Simulation summary

Task: estimate the RPBE ΔSCF on r²SCAN+rVV10 geometries result for a surface Ta atom (bonded to 5 N, and to Si of the adsorbate; 0.5 Å below the adsorbate-free surface's top heavy atom) beside intact adsorbed SiF4 on clean c-TaN(100) with a distorted structure (adsorbed at a surface density of 0.65 × 10¹⁴ per cm²) (remark: its lab check passed, but had no case like this; the thin slab distorts; the surface is metastable, as it has a lower form; partly dissociated, with a bond stretched by over 18%; the slab is probably too thin, so it may be 0.4 eV off; its calibration, in a metal, may not carry over).
Answer: Ta 4f7/2 binding energy (referenced to the Fermi level, calibrated to one measured line) 23.60 eV

Task: estimate the PBEsol ΔSCF on r²SCAN+rVV10 geometries result for a surface Ta atom (bonded to 10 Ta, and to 2 C and 2 O of the adsorbate; level with the adsorbate-free surface's top heavy atom; one of 2 alike) beside intact adsorbed Mo(CO)6 on adsorbate-free Ta (110) facet (adsorbed at a surface density of 0.81 × 10¹⁴ per cm²) (remark: its lab check passed, but had no case like this).
Answer: Ta 4f7/2 binding energy (referenced to the Fermi level, calibrated to one measured line) 22.32 eV and Ta 4f7/2 BE shift from the substrate signal 0.75 eV